Computed values

According to transition-state theory on r²SCAN+rVV10, the reaction O-Si(SiCl3)Cl2* + H2O → O-SiCl2(OH)* + SiHCl3 (co-reactant's ligand exchange; following O-H* + Si2Cl6 → O-Si(SiCl3)Cl2* + HCl; the grafted Si is bonded to one O of the surface; SiCl3 = trichlorosilyl) on (101)-oriented alpha-cristobalite SiO2 with a silanol number of 4.9 OH/nm2 (all single silanols) (in-plane supercell area of 1.63 nm²) (remark: this method missed its lab check on barriers; a higher saddle may lie on the way; other bonds change too) has a log10 of the rate constant of crossing the barrier in s⁻¹ (from the adsorbed state, 300 °C) of -2.8 and a log10 of the rate constant of crossing the barrier in s⁻¹ (from the adsorbed state, 400 °C) of -0.6. At the ωB97M-V/C-PCM//B3LYP-D4 level, the oxidation of the Si-C bond of the cluster Si(OH)2F-CH2SiH3, modelling SiC or SiCO, by aqueous CH₃COOOH (1 M etchant, +3 explicit H2O, multi-step oxidation) (remark: this method missed its lab check; probably too high, as this functional overestimates saddles with a long O-O bond) shows a Gibbs energy barrier at 25 °C (largest rise from the reactants or any minimum reached first) of 157.6 kJ/mol and a log10 of the Eyring rate per bond in s⁻¹ (25 °C, 1 mol/L of etchant) of -14.8. According to r2SCAN, the (001) surface of PtSi (space group Pnma) (MnP-type structure, axes b < a < c, 17.9 Å slab, relaxed in the 1×1 cell, cut between atomic planes 0.98 Å apart, with Si outermost on both sides) (remark: in r2SCAN the structure is unstable, or nearly so, even before it's strained) has a work function of 4.89 eV. When PtSi (Pnma) is measured, the work function is 5.4 eV (approximate mid-value of reported values). At the RPBE//rev-vdW-DF2 level, the reaction Ni(CH2CHCH2)(Cp)* → Ni(Cp)* + CH2CHCH2* on Ni/Si-terminated NiSi(111) precovered with 2.6 Si per nm² (in-plane cell area 1.16 nm²) shows an activation barrier from the adsorbed reactant of 0.44 eV. At the rev-vdW-DF2//r²SCAN+rVV10 level, the removal of one surface atom as H2O(g) on hydroxylated α-Al2O3(1-102), with 4.1 terminal OH and 4.1 bridging OH per nm², after adsorbing 1.6 HF per nm² (surface area of 1.22 nm² per cell) (remark: not checked against measurements; an upper bound; the starting surface has a lower form) shows a removal energy (at the easiest site found, with any ligands taken from the surface) of 1.71 eV. At the r²SCAN with HSE06 band edges + a hydrogenic model with r²SCAN's band mass level, the As interstitial in Zn2SnO4 (space group P4122, no. 91) (dopant-favourable growth limit, μ_As − μ_As(elemental) = 0 eV) (remark: a lower state may be missing; not checked against measurements) shows a formation energy with Fermi level at valence band top (charge 0) of 5.33 eV. According to LC-ωPBE-D3(BJ)/SMD//B3LYP-D4 with no outer waters, the aqueous conversion of [Ga(C3H4N2)2(OH)(H2O)3]²⁺ (octahedral, singlet, ligand bound by 2 ring N, protonated at ring N ×2) to [Ga(C3H4N2)2(OH)(H2O)2]²⁺ (trigonal bipyramidal, singlet, ligand bound by 2 ring N, protonated at ring N ×2) (balanced by liquid water; ligand, in any protonation state: imidazole) (remark: not checked against measurements) has a standard Gibbs energy change at 25 °C of -4.9 kJ/mol. According to r²SCAN on r²SCAN+rVV10 geometries, an unsupported 6-cation-layer HfO2 (101) slab cleaved from the tetragonal P42/nmc phase (indexed on a 3.6 × 3.6 × 5.2 Å cell, with 2 H2O taken up on each face, doped with 1 Ti for Hf per 45 Å² cell, dopants in the second cation layer at the face with the lower vacuum level before doping) (remark: not checked against measurements; the doped film is only metastable; sensitive to the arrangement of H) has a change on doping in the vacuum-level step (face with the higher vacuum level before doping minus face with the lower vacuum level before doping) of 0.48 eV. According to r²SCAN on r²SCAN+rVV10 geometries, a Cl atom (in Cl3Ge; bonded to Ge; accepting an H bond from O; one of 3 alike) of reacted GeCl4 (split into Cl3Ge (on Si) and Cl (on Si)) on (2×1)-reconstructed Si(100) surface with one Si–OH and one Si–H per dimer, all Si–OH on the same side of the row (surface concentration Γ = 0.85 nm⁻²) (remark: the surface is metastable, as it has a lower form; includes a rearrangement of the slab; other products may be lower) has a Bader charge of Cl (ground state) of -0.52 e, a Bader charge of Cl (with the core hole, counting its charge) of 0.10 e, an adsorbate's gain of Bader electrons with the core hole (which overstates the charge transfer) of 0.30 and a range of the initial-state Cl 2p3/2 shifts over the like atoms (highest less lowest) of 0.22 eV. At the HSE06 level, Ba-site Ir in tetragonal BaTiO3 (remark: the perfect host is probably unstable at 0 K; a charge may not be stable) shows an emission width at 300 K (electron capture at charge +2) of 0.65 eV. At the HSE06 ΔSCF on r²SCAN geometries level, B on Ge's site next to S on Ge's site in diamond-cubic Ge (space group Fd-3m) (at the measured lattice, charge +1, atom: Ge with 1 S at 2.43 Å and 3 Ge at 2.45 to 2.47 Å, 2.4 Å from the defect) (remark: such values missed their lab check; one k-point can split like atoms by about 0.3 eV) shows a core-level Ge 2p binding-energy shift (relative to the perfect crystal) of 0.86 eV. According to PBEsol on HSE06 geometries, Al-site Hf complexed with Al-site Ca in w-AlN (charge +1, spin 1/2, about C1 symmetry, nucleus: Ca with 5 N at 2.16 to 2.76 Å, part of the defect, 2.19 Å from the atom with the most spin) has a net spin on the atom (in its Voronoi cell) of 0.047 electrons.